First-principles data

crystal, case, method, remark, harmonic frequency [cm⁻¹]
OH-terminated α-cristobalite SiO2(101) with 4.9 single Si-OH groups per nm², "band of the O-H stretch of hydrogen-bonded OH bonded to Si (one mode per cell) at the reacting site before the step O-MoCl3(OH)* + H2O → O-MoCl2(OH)2* + HCl (earlier: MoCl5 binds at O-H and loses Cl as HCl, then H2O replaces the grafted group's Cl with OH, releasing HCl), simulation cell of 1.6 nm²", rev-vdW-DF2, such values missed their lab check in r2SCAN+rVV10, 3491